sinoite (Si₂N₂O), P-P pair (P_Si–P_Si), charge +1, spin 1/2, about C1 symmetry, nucleus: P with 1 O at 1.50 Å and 3 N at 1.66 Å, part of the defect, 3.44 Å from the atom with the most spin; HSE06 (remark: this charge is never the stable one; the isotropic part lacks core polarization); principal ³¹P hyperfine value (smallest in size) 37.6 MHz; principal ³¹P hyperfine value (middle in size) 38.5 MHz; principal ³¹P hyperfine value (largest in size) 66.9 MHz
ZrSiO4 [I41/amd], P on Si's site next to P on Si's site, charge +1, spin 1/2, about Cs symmetry, nucleus: P with 4 O at 1.53 to 1.55 Å, part of the defect, 3.02 Å from the atom with the most spin; HSE06 (remark: this charge is never the stable one; the isotropic part lacks core polarization); principal ³¹P hyperfine value (smallest in size) -0.33 MHz; principal ³¹P hyperfine value (middle in size) -0.45 MHz; principal ³¹P hyperfine value (largest in size) 2.14 MHz